Compound, System, Functional, Remark, Breaking O-H bond distance at the TS [Å], Modulus of the imaginary harmonic frequency of the transition structure on a rigid slab [cm^-1], "q_ads(TS), net Bader charge [e]", ZPE(TS) − ZPE(reactant state) [eV]
dissociation of adsorbed CH3CH2OH into adsorbed CH3CH2O and H on N(CH3)2-precovered Mo(110) (4.5 N(CH3)2 per nm²), 1.12 nm² cell, rev-vdW-DF2, "the layer rearranges into a higher form than its reference, and a lower one may exist", 1.27, 1276, -0.47, -0.17